Calculated properties

| Compound | Symmetry | Case | Method | Remark | Result |
|---|---|---|---|---|---|
| Al0.75Sc0.25N in the sodium chloride structure with Si occupying 4.17% of the cation positions and C occupying 4.17% of the anion positions | - | fully relaxed, single Al34Sc12Si2C2N46 SQS | PBEsol | not checked against measurements | a lattice parameter 4.175 angstrom |
| rs-BaO (16-f.u. supercell, 4 Ba replaced with Ca) | - | single SQS, zero stress, space group P1, pseudocubic axes with a ≤ b ≤ c | r2SCAN+rVV10 | not checked against measurements | unit cell parameter a 5.328 angstrom; unit-cell edge length b 5.370 angstrom; lattice parameter c 5.381 angstrom; Vf.u. 38.48 Å3; largest departure of a unit-cell angle from 90° 0.4 ° |
| Pb-alloyed RP Sr4Ti3O10 (4 Sr → Pb per 2 f.u.) | - | lowest-energy arrangement found, stress-free, space group P1, axes of the ideal Ruddlesden-Popper cell with a ≤ b | PBEsol | not checked against measurements | unit cell parameter a 3.880 angstrom; unit-cell edge length b 3.979 angstrom; lattice parameter c 28.227 angstrom; Vf.u. 217.29 Å3; average inter-octahedral bond angle at the shared anions 170.9 °; largest departure of a unit-cell angle from 90° 4.2 ° |
| layered hexagonal phase of AlN with silicon on 6.25% of the cation sites and a compensating cation-vacancy concentration of 2.08% of those sites, constrained to stay flat | - | -1% biaxial strain relative to the wurtzite phase's (0001) plane, one Al44Si3N48 SQS cell | LDA | not checked against measurements | a lattice parameter 3.049 angstrom; lattice constant c 4.431 angstrom |
| zinc blende Al0.67Sc0.33N with As on 8.33% of the anion sites | - | stress-free, one quasi-random Al32Sc16N44As4 cell | r2SCAN+rVV10 | not checked against measurements | a lattice parameter 4.623 angstrom |
| perovskite (SrZrO3)_8 cell with 1 Sr missing and W occupying 1 of the Zr positions | - | most stable configuration found, fully relaxed, P1 symmetry, pseudocubic a ≤ b ≤ c | PBEsol | not checked against measurements | unit cell parameter a 4.057 angstrom; unit-cell edge length b 4.063 angstrom; lattice parameter c 4.082 angstrom; Vf.u. 67.28 Å3; average inter-octahedral bond angle at the shared anions 158.3 °; largest departure of a unit-cell angle from 90° 0.3 ° |
| Al–Gd co-doped polar o-phase Hf0.5Zr0.5O2 (Pca2_1) with Al on 3.12% and Gd on 3.12% of cation sites, compensated by vacancies on 1.56% of O sites | - | fully relaxed, single Hf15Zr15AlGdO63 SQS | PBEsol | not checked against measurements | a lattice parameter 5.249 angstrom; cell parameter b 5.046 angstrom; lattice constant c 5.076 angstrom |
| layered hexagonal (held flat) GaN with P on 4.17% of the anion sites | - | stress-free, Ga48P2N46 cell | r2SCAN+rVV10 | not checked against measurements | a lattice parameter 3.320 angstrom; lattice constant c 4.820 angstrom |
| VAl3 | No. 139 | D0_22 structure | r2SCAN | - | unit-cell parameter a 3.742 angstrom; lattice parameter c 8.234 angstrom |
| rutile-phase TiO2 containing 2 Al in place of Ti and 1 vacant O site per 8 formula units | - | energetically preferred among sampled configurations, (110) thin film coherent with SnO2, P1 structure, axes a ≤ b of the rutile parent cell | PBEsol | not checked against measurements; the film keeps a shear from its dopants' order | unit cell parameter a 4.486 angstrom; unit-cell edge length b 4.590 angstrom; lattice parameter c 3.212 angstrom |
| (Mg, Si) co-doped layered hexagonal Al0.75Sc0.25N with 2.08% Mg and 2.08% Si on the cation sites, layers held flat | - | fully relaxed, single Al34Sc12SiMgN48 SQS | LDA | not checked against measurements | a lattice parameter 3.378 angstrom; lattice constant c 4.195 angstrom |
| layered hexagonal ZnO doped with 8.33 cat% Cd, held flat | - | -1% biaxial strain relative to the wurtzite phase's (0001) plane, one Zn44Cd4O48 SQS cell | r2SCAN | not checked against measurements | a lattice parameter 3.234 angstrom; lattice constant c 5.003 angstrom |
| layered hexagonal (held flat) AlN with Zn on 16.7% of the cation sites and Zr on 16.7% of the cation sites | - | clamped to the wurtzite phase's (0001) plane at -3% biaxial strain, one quasi-random Al32Zn8Zr8N48 cell | LDA | not checked against measurements | a lattice parameter 3.104 angstrom; lattice constant c 4.917 angstrom |
| TiO2:Sb,Li (rutile, 3 Sb_Ti + 1 Li_Ti in 16 f.u.) | - | stress-free C2 cell, most stable atomic arrangement found, axes from the ideal rutile unit cell (a ≤ b) | r2SCAN+rVV10 | not checked against measurements; the rutile cell can't hold a distortion that may lower it | unit cell parameter a 4.610 angstrom; unit-cell edge length b 4.613 angstrom; lattice parameter c 2.987 angstrom; Vf.u. 31.76 Å3; largest departure of a unit-cell angle from 90° 0.4 ° |
| sphalerite-type AlN with Li and Si occupying 4.17% and 8.33% of the cation sublattice, respectively | - | fully relaxed, single Al42Si4Li2N48 SQS | PBEsol | not checked against measurements | a lattice parameter 4.365 angstrom |
| polar orthorhombic (Pca21) HfO2 with Be on 3.12% of the cation sites and compensating vacancies on 1.56% of the O sites | - | (111) film at -2% biaxial strain, one quasi-random Hf31BeO63 cell | LDA | not checked against measurements | a lattice parameter 5.142 angstrom; cell parameter b 4.953 angstrom; lattice constant c 4.944 angstrom |
| rutile TiO2 with 2 Al for Ti and 1 O vacancy in 8 formula units | - | lowest arrangement found, (110) film clamped to the lattice of IrO2, space group Cm, the ideal rutile cell's axes a ≤ b | PBEsol | not checked against measurements; the film keeps a shear from its dopants' order | unit cell parameter a 4.454 angstrom; unit-cell edge length b 4.454 angstrom; lattice parameter c 3.155 angstrom |
| wurtzite BeO with 25% Zn on the cation sublattice | - | fully relaxed, single Be36Zn12O48 SQS | PBEsol | not checked against measurements | a lattice parameter 2.828 angstrom; lattice constant c 4.583 angstrom |
| (Zn, Zr) co-doped layered hexagonal AlN with 8.33% Zn and 8.33% Zr on the cation sites, layers held flat | - | 0% biaxial strain relative to the wurtzite phase's (0001) plane, one Al40Zn4Zr4N48 SQS cell | r2SCAN | not checked against measurements | a lattice parameter 3.169 angstrom; lattice constant c 4.564 angstrom |
| Hf0.5Zr0.5O2 (polar orthorhombic, No. 29) doped with Al on 3.12% of cation sites and H on 1.56% of anion sites | - | fully relaxed, single Zr16Hf15AlO63H SQS | PBEsol | not checked against measurements | a lattice parameter 5.240 angstrom; cell parameter b 5.021 angstrom; lattice constant c 5.039 angstrom |
| zinc blende AlN with Sr on 4.17% of the cation sites and Zr on 4.17% of the cation sites | - | stress-free, one quasi-random Al44Sr2Zr2N48 cell | LDA | not checked against measurements | a lattice parameter 4.411 angstrom |
| zincblende ZnO with 4.17% Ti and 4.17% charge-compensating vacancies on the cation sublattice | - | fully relaxed, single Zn44Ti2O48 SQS | r2SCAN | not checked against measurements | a lattice parameter 4.559 angstrom |
| GdScO3 crystallized in a perovskite lattice | - | (111) layer biaxially strained by 0%, P21/c space group, pseudocubic axes a, b, c sorted from shortest to longest | r2SCAN+rVV10 | not checked against measurements; functionals give different space groups | unit cell parameter a 3.916 angstrom; unit-cell edge length b 3.986 angstrom; lattice parameter c 3.986 angstrom; Vf.u. 62.20 Å3; average inter-octahedral bond angle at the shared anions 141.3 °; largest departure of a unit-cell angle from 90° 1.1 ° |
| superlattice of alternating rutile TiO2 and ZrO2 layers in the (101) orientation | - | alternating 1 and 3 cation planes, zero stress, space group Pc, ideal rutile axes | LDA | not checked against measurements | unit cell parameter a 4.742 angstrom; unit-cell edge length b 4.764 angstrom; lattice parameter c 3.155 angstrom; Vf.u. 35.63 Å3; largest departure of a unit-cell angle from 90° 0.2 ° |
| zinc blende GaN with Be on 12.5% of the cation sites and Si on 12.5% of the cation sites | - | stress-free, one quasi-random Ga36Be6Si6N48 cell | r2SCAN | not checked against measurements | a lattice parameter 4.394 angstrom |
| (Zn, Ti) co-doped layered hexagonal Al0.75Sc0.25N with 8.33% Zn and 8.33% Ti on the cation sites, layers held flat | - | fully relaxed, single Al28Sc12Ti4Zn4N48 SQS | r2SCAN | not checked against measurements | a lattice parameter 3.422 angstrom; lattice constant c 4.311 angstrom |
| perovskite SrZrO3 with 1 Sr for Zr and 1 O vacancy in 8 formula units | - | lowest arrangement found, stress-free, space group P1, pseudocubic axes a ≤ b ≤ c | PBEsol | not checked against measurements | unit cell parameter a 4.098 angstrom; unit-cell edge length b 4.122 angstrom; lattice parameter c 4.151 angstrom; Vf.u. 70.11 Å3; average inter-octahedral bond angle at the shared anions 153.4 °; largest departure of a unit-cell angle from 90° 0.7 ° |
| zinc blende ZnO with Y on 12.5% of the cation sites and compensating vacancies on 6.25% of the cation sites | - | stress-free, one quasi-random Zn39Y6O48 cell | LDA | not checked against measurements | a lattice parameter 4.504 angstrom |
| perovskite BaZrO3 with 1 Al for Zr and 1 interstitial H in 8 formula units | - | lowest arrangement found, stress-free, space group Pm, pseudocubic axes a ≤ b ≤ c | r2SCAN+rVV10 | not checked against measurements; its symmetry isn't settled | unit cell parameter a 4.156 angstrom; unit-cell edge length b 4.170 angstrom; lattice parameter c 4.179 angstrom; Vf.u. 72.44 Å3; average inter-octahedral bond angle at the shared anions 176.3 °; largest departure of a unit-cell angle from 90° 0.5 ° |
| superlattice of alternating rutile TiO2 and SnO2 layers in the (101) orientation | - | alternating 1 and 3 cation planes, zero stress, space group Pc, ideal rutile axes | r2SCAN+rVV10 | not checked against measurements | unit cell parameter a 4.704 angstrom; unit-cell edge length b 4.714 angstrom; lattice parameter c 3.147 angstrom; Vf.u. 34.88 Å3; largest departure of a unit-cell angle from 90° 0.1 ° |
| Ruddlesden-Popper Sr5Ti4O13 with 1 Ba for Sr in 2 formula units | - | stress-free, space group C2, the ideal Ruddlesden-Popper cell's axes a ≤ b | LDA | not checked against measurements | unit cell parameter a 3.862 angstrom; unit-cell edge length b 3.863 angstrom; lattice parameter c 35.556 angstrom; Vf.u. 265.18 Å3; average inter-octahedral bond angle at the shared anions 176.7 ° |
| zinc blende GaN with Be on 8.33% of the cation sites and Hf on 8.33% of the cation sites | - | stress-free, one quasi-random Ga40Be4Hf4N48 cell | LDA | not checked against measurements | a lattice parameter 4.453 angstrom |